DFT results

NaMgAuF6 (space group P312)
functional: SCAN
average volume per atom: 13.0 Å^3/atom